DFT results

DFT (r2SCAN) gives V$_2$Mo$_5$N$_8$ in #157 a formation energy of -0.79 eV per atom.

DFT (r2SCAN) gives ScZrO$_2$ in #166 a formation energy of -2.96 eV per atom.

DFT (r2SCAN) predicts that K$_4$LiSn$_2$N$_3$ in #4 has a formation energy of -0.25 eV per atom.

DFT (r2SCAN) predicts that BaRuI$_6$ in #2 has a formation energy of -0.77 eV per atom.

DFT (r2SCAN) predicts that Zn$_2$Ga$_2$O$_5$ in #26 has a formation energy of -1.88 eV per atom.

DFT (r2SCAN) gives Y$_3$AlN$_4$ in #29 a formation energy of -1.79 eV per atom.

r²SCAN+rVV10 predicts that MgZr$_2$SnO$_6$ in #146 has a formation energy of -2.98 eV per atom.

r²SCAN+rVV10 predicts that BiPaS$_4$ in #26 has a formation energy of -1.21 eV per atom.